DFT results

Within B3LYP-D4/C-PCM, the SiF3-NHSi(CH3)3 cluster model of SiCN at the fourth transition state of its aqueous Si-N bond cleavage by HF2⁻ (3 further explicit waters, etchant at 1 mol/L, associative path; at this point: Si-N breaks and H transfer) is found to have a Si-N bond distance (bond to the leaving group) of 3.267 Å and a magnitude of the unstable-mode frequency of 50 1/cm.
the fourth transition state in the aqueous cleavage of the Si-N bond of Si(NH2)2(OH)-NH2 (a cluster model of silicon nitride) by H3PO4 with H3O⁺ (3 further explicit waters, etchant at 1 mol/L, its parts already together, associative path; at this point: H transfer) was studied in B3LYP-D4/C-PCM, where its Si-N bond distance (bond to the leaving group) equals 1.959 Å and its magnitude of the unstable-mode frequency equals 518 1/cm.
Within B3LYP-D4/C-PCM, the first transition state in the aqueous cleavage of the Si-N bond of Si(NHSiH3)2(NH2)-NH2 (a cluster model of silicon nitride) by two HF (3 further explicit waters, etchant at 1 mol/L, its parts already together, associative path; at this point: Si-F forms and H transfer) is found to have a Si-N bond distance (bond to the leaving group) of 1.867 Å, a magnitude of the unstable-mode frequency of 68 1/cm, a d(Si–F) of the forming bond of 2.565 Å and an angle between the incoming and leaving groups at the reaction center of 172 °.
Within B3LYP-D4/C-PCM, the second transition-state structure of Si-N bond rupture in aqueous Si(NHSiH3)F2-NHSiH3 (Si₃N₄ cluster) by HF with added HCl (3 further explicit waters, etchant at 1 mol/L, its parts already together, associative path; at this point: 2 H transfers) is found to have a Si-N bond distance (bond to the leaving group) of 1.787 Å and a magnitude of the unstable-mode frequency of 976 1/cm.
Within B3LYP-D4/C-PCM, the first Si-N cleavage intermediate (silicon nitride cluster model Si(NH2)2(OH)-NH2, etching species H2F3⁻, aqueous) (3 further explicit waters, etchant at 1 mol/L, associative path; at this point: adduct) is found to have a Si-N bond distance (bond to the leaving group) of 1.719 Å, a Si–F distance to the incoming group of 1.718 Å and an angle between the newly formed bond and the leaving-group bond of 92 °.
Within B3LYP-D4/C-PCM, the second transition state in the aqueous cleavage of the Si-N bond of Si(NH2)2(OH)-NH2 (a cluster model of silicon nitride) by HF2⁻ with NH4⁺ (3 further explicit waters, etchant at 1 mol/L, its parts already together, associative path; at this point: Si-N breaks) is found to have a Si-N bond distance (bond to the leaving group) of 2.926 Å and a magnitude of the unstable-mode frequency of 68 1/cm.
Within B3LYP-D4/C-PCM, the first intermediate in the aqueous cleavage of the Si-N bond of SiF3-NHCH3 (a cluster model of SiCN) by HF (3 further explicit waters, etchant at 1 mol/L, associative path; at this point: adduct) is found to have a Si-N bond distance (bond to the leaving group) of 1.732 Å.
the fourth transition state in the aqueous cleavage of the Si-N bond of Si(OSiH3)(NH2)2-NHSiH3 (a cluster model of silicon oxynitride) by HF with HCl (3 further explicit waters, etchant at 1 mol/L, its parts already together, associative path; at this point: Si-N breaks) was studied in B3LYP-D4/C-PCM, where its Si-N bond distance (bond to the leaving group) equals 2.979 Å and its magnitude of the unstable-mode frequency equals 52 1/cm.
the gas-phase reaction SiHCl3 + (CH3)3CNH2 → SiHCl2NHC(CH3)3 + HCl was studied in ωB97X-D3(BJ), where its Si-N bond length in the first product (bond formed by the reaction) equals 1.69 Å, its Mayer bond order (MBO) of the newly formed Si–N bond in the first product equals 1.25, its q_Hirshfeld(Si) in product 1 equals 0.37 e, its r_H–Cl (new bond in product 2) equals 1.28 Å and its H–Cl Mayer bond order in the second product (new bond) equals 0.99.
the fourth transition state in the aqueous cleavage of the Si-N bond of Si(NH2)2(OH)-N(SiH3)2 (a cluster model of silicon nitride) by HF2⁻ with NH4⁺ (3 further explicit waters, etchant at 1 mol/L, its parts already together, associative path; at this point: H transfer) was studied in B3LYP-D4/C-PCM, where its Si-N bond distance (bond to the leaving group) equals 1.843 Å and its magnitude of the unstable-mode frequency equals 406 1/cm.
the intermediate in the aqueous cleavage of the Si-N bond of Si(OH)F2-NHSiH3 (a cluster model of silicon nitride) by HF with HCl (3 further explicit waters, etchant at 1 mol/L, its parts already together, associative path; at this point: adduct) was studied in B3LYP-D4/C-PCM, where its Si-N bond distance (bond to the leaving group) equals 1.942 Å.
TS2 for the aqueous acid hydrolysis of the Si-N bond in the SiF3-NHSi(OH)3 silicon nitride cluster by H3O⁺ (3 further explicit waters, etchant at 1 mol/L, associative path; at this point: H transfer) was studied in B3LYP-D4/C-PCM, where its Si-N bond distance (bond to the leaving group) equals 1.719 Å and its magnitude of the unstable-mode frequency equals 183 1/cm.
Within B3LYP-D4/C-PCM, the second intermediate in the aqueous cleavage of the Si-N bond of Si(NH2)(OH)2-NH2 (a cluster model of silicon nitride) by OH⁻ with N(CH3)4⁺ (3 further explicit waters, etchant at 1 mol/L, its parts already together, associative path; at this point: adduct) is found to have a Si-N bond distance (bond to the leaving group) of 1.726 Å.
Within B3LYP-D4/C-PCM, the second intermediate of the Si(NH2)3–NH2 cluster (modelling silicon nitride) during acid hydrolysis of its Si–N bond with H3O⁺ in water (6 further explicit waters, etchant at 1 mol/L, associative path; at this point: adduct) is found to have a Si-N bond distance (bond to the leaving group) of 2.072 Å, a Si–O distance to the incoming group of 1.777 Å and an angle between the newly formed bond and the leaving-group bond of 178 °.
Within B3LYP-D4/C-PCM, the fifth intermediate in the aqueous cleavage of the Si-N bond of Si(NH2)2(OH)-NHSiH3 (a cluster model of silicon nitride) by H3PO4 (6 further explicit waters, etchant at 1 mol/L, associative path; at this point: adduct) is found to have a Si-N bond distance (bond to the leaving group) of 1.968 Å.
Within B3LYP-D4/C-PCM, the third intermediate in the aqueous cleavage of the Si-N bond of Si(OSiH3)2(NH2)-NHSiH3 (a cluster model of silicon oxynitride) by HF2⁻ with NH4⁺ (3 further explicit waters, etchant at 1 mol/L, its parts already together, associative path; at this point: adduct) is found to have a Si-N bond distance (bond to the leaving group) of 1.957 Å.
the second saddle point on the path by which water, aided by NH3, cleaves the Si–N bond of the silicon nitride model compound Si(NH2)2F-N(SiH3)2 in aqueous solution (3 further explicit waters, etchant at 1 mol/L, associative path; at this point: H transfer) was studied in B3LYP-D4/C-PCM, where its Si-N bond distance (bond to the leaving group) equals 1.769 Å and its magnitude of the unstable-mode frequency equals 651 1/cm.
the silicon nitride cluster model Si(OH)3-NHSiF3 in the second intermediate state of its H3PO4-facilitated Si–N hydrolysis in water (3 further explicit waters, etchant at 1 mol/L, associative path; at this point: adduct) was studied in B3LYP-D4/C-PCM, where its Si-N bond distance (bond to the leaving group) equals 2.102 Å.
Within B3LYP-D4/C-PCM, the third intermediate in the aqueous cleavage of the Si-N bond of Si(OH)-NH at a corner of the cage Si4(NH)6, whose other corners bear H (a cluster model of silicon nitride) by H3PO4 (3 further explicit waters, etchant at 1 mol/L, associative path; at this point: adduct) is found to have a Si-N bond distance (bond to the leaving group) of 1.732 Å.
Within ωB97X-D3(BJ), the transition state of the gas-phase silylation Mo(N(CH3)2)4 + Si2H6 → Mo(N(CH3)2)3(SiH3) + SiH3N(CH3)2 (singlet path) is found to have a bond-forming Si···N distance of 1.91 Å and a Mayer bond order of the developing silicon–nitrogen bond of 0.66.
Within B3LYP-D4/C-PCM, the second intermediate in the aqueous cleavage of the Si-N bond of SiF2-NH in the ring SiF2NH(SiH2NH)3 (a cluster model of silicon nitride) by F⁻ (3 further explicit waters, etchant at 1 mol/L, associative path; at this point: adduct) is found to have a Si-N bond distance (bond to the leaving group) of 1.714 Å, a Si–O distance to the incoming group of 1.665 Å and an angle between the newly formed bond and the leaving-group bond of 128 °.
Within B3LYP-D4/C-PCM, the intermediate in the aqueous cleavage of the Si-N bond of SiF3-NHSiH3 (a cluster model of silicon nitride) by acid hydrolysis with H3O⁺ (no further explicit waters, etchant at 1 mol/L, associative path; at this point: adduct) is found to have a Si-N bond distance (bond to the leaving group) of 1.882 Å, a Si–O distance to the incoming group of 1.868 Å and an angle between the newly formed bond and the leaving-group bond of 177 °.
the reactant complex of the gas-phase reaction Si(CH3)2(N(CH3)2)2 + Si(NH2)(OSiH3)3 → Si(CH3)2(NH2)(N(CH3)2) + Si(OSiH3)3(N(CH3)2) (singlet; second reactant: a molecular model of an amino group on oxide; surface modeled: silicon oxynitride) was studied in ωB97X-D3(BJ), where its Si–N bond length (longer bond formed by the reaction) equals 4.10 Å and its silicon–nitrogen Mayer bond order for the longer bond formed during the reaction equals 0.00.
the second transition state in the aqueous cleavage of the Si-N bond of Si(NHSiH3)2(OH)-NHSiH3 (a cluster model of silicon nitride) by water (helped by acetic acid) (3 further explicit waters, etchant at 1 mol/L, associative path; at this point: Si-N breaks) was studied in B3LYP-D4/C-PCM, where its Si-N bond distance (bond to the leaving group) equals 2.460 Å and its magnitude of the unstable-mode frequency equals 116 1/cm.
Within B3LYP-D4/C-PCM, the third intermediate in the aqueous cleavage of the Si-N bond of SiF3-NHSiH3 (a cluster model of silicon nitride) by acid hydrolysis with H3O⁺ (2 further explicit waters, etchant at 1 mol/L, associative path; at this point: adduct) is found to have a Si-N bond distance (bond to the leaving group) of 1.904 Å.
the third transition state in the aqueous cleavage of the Si-N bond of SiF3-NHSi(NH2)3 (a cluster model of silicon nitride) by HF with H3O⁺ (3 further explicit waters, etchant at 1 mol/L, its parts already together, associative path; at this point: Si-O forms) was studied in B3LYP-D4/C-PCM, where its Si-N bond distance (bond to the leaving group) equals 1.955 Å, its magnitude of the unstable-mode frequency equals 82 1/cm, its d(Si–O) of the forming bond equals 3.042 Å and its angle between the incoming and leaving groups at the reaction center equals 89 °.
the seventh transition state in the aqueous cleavage of the Si-N bond of SiF3-NHSi(OH)3 (a cluster model of silicon nitride) by water (helped by H3PO4) (3 further explicit waters, etchant at 1 mol/L, associative path; at this point: Si-N breaks) was studied in B3LYP-D4/C-PCM, where its Si-N bond distance (bond to the leaving group) equals 2.594 Å and its magnitude of the unstable-mode frequency equals 57 1/cm.
Within B3LYP-D4/C-PCM, the second intermediate in the aqueous cleavage of the Si-N bond of Si(NHSiH3)F2-NHSiH3 (a cluster model of silicon nitride) by F⁻ with NH4⁺ (3 further explicit waters, etchant at 1 mol/L, its parts already together, associative path; at this point: adduct) is found to have a Si-N bond distance (bond to the leaving group) of 1.951 Å.
Within B3LYP-D4/C-PCM, the fourth intermediate in the aqueous cleavage of the Si-N bond of SiF2-NH in the ring SiF2NH(SiH2NH) (a cluster model of silicon nitride) by H3PO4 (3 further explicit waters, etchant at 1 mol/L, associative path; at this point: adduct) is found to have a Si-N bond distance (bond to the leaving group) of 2.003 Å.
the second transition state for breaking the Si-N bond between Si(NH2)2F and N(SiH3)2 by H3PO4 plus H3O⁺ in water, in a cluster model of silicon nitride (3 further explicit waters, etchant at 1 mol/L, its parts already together, associative path; at this point: H transfer) was studied in B3LYP-D4/C-PCM, where its Si-N bond distance (bond to the leaving group) equals 1.728 Å and its magnitude of the unstable-mode frequency equals 658 1/cm.